Calculated properties

## CsK2CeI6 (R3)
r2SCAN+U results
sizes of spin moments (with spin-orbit coupling, Ce): 1.02 μB
net spin moment (with spin-orbit coupling): 0.99 μB per formula unit

## Ti8C4ON3 (R-3m, no. 166)
DFT-r2SCAN results
colour CIELAB (L*): 61
colour CIELAB (a*): 4
colour CIELAB (b*): -4
colour CIELAB (C*): 6

## SnCuThH (P-3m1, no. 164)
DFT-HSE06 results
theoretical band gap: 0.0 eV

## CeCsTe4 (P4/nbm, no. 125)
r2SCAN+rVV10 shifted to the HSE06 gap results
refractive index at long wavelengths: 2.77
electronic permittivity: 7.68
refractive index at 589 nm: 3.06
birefringence at long wavelengths: 0.677
birefringence at 589 nm: 0.804
onset of direct absorption at 1 per μm: 1.76 eV

## skutterudite iridium triantimonide
DFT-r2SCAN results
electron effective mass: 0.16 m_e
experiment: electron mass 1.51 m_e

## NbCs3Te2S2 (Fmm2, no. 42)
r2SCAN + SOC results
valence spin splitting: 16 meV
valence spin splitting coefficient α: 0.09 eV Å
conduction spin splitting: 0.00 meV
conduction spin splitting coefficient α: 0.10 eV Å

## CrMn2Si (Fm-3m, no. 225)
DFT-r2SCAN results
nearest neighbours (Mn–Cr): 2.60 Å
nearest neighbours (Mn–Si): 2.60 Å

## SnNi2Sr (P6_3/mmc, no. 194), 119Sn Mössbauer spectrum
DFT-r2SCAN results
isomer shift against CaSnO3 or SnO2 (Sn): 1.54 mm/s
quadrupole splitting (Sn): -1.79 mm/s
field gradient Vzz (Sn): 21.7 ×10²¹ V/m²
field gradient's asymmetry (Sn): 0.00

## vanadium oxydifluoride (P1, no. 1)
r2SCAN+U shifted to the HSE06 gap results
theoretical onset above band gap: 0.02 eV
onset of direct absorption at 10 per μm: 2.65 eV
direct absorption at 589 nm: 0.00 per μm
efficiency of an ideal solar cell 0.5 μm thick by direct absorption: 14.3 %

## Sc3ZnO (C2/m)
DFT-r2SCAN results
states at the Fermi level per eV per atom of its element (Sc 3d): 0.64
states at the Fermi level per eV per atom of its element (Zn 3d): 0.015
states at the Fermi level per eV per atom of its element (O 2p): 0.034

## Al3Li4Ge3O12I (P-43n, no. 218)
DFT-r2SCAN results
energy above hull: 0.0 meV/atom
cohesive energy: 5.20 eV/atom
density: 3.23 g/cm³
formation energy with spin-orbit coupling: -2.416 eV/atom

## Co5(P2O7)4 (P-1)
DFT-HSE06 results
theoretical band gap: 0.3 eV